Crystal, Space group, System, Method, Remark, Result
palladium oxide PdO2, "I41/amd, no. 141", "ε_[001] = -1.5%, uniaxial", DFT-PBE, -, electronic DOS in a window of about ±0.2 eV centered on the Fermi energy 0.590 states/eV per atom; total energy per atom referenced to zero strain 2.026 meV atom⁻¹; stress along the uniaxial loading direction (positive for tension) -2.962 GPa
YInN2, P4/mmm, -, DFT-PBE, doubtful, electronic DOS in a window of about ±0.2 eV centered on the Fermi energy 0.022 states/eV per atom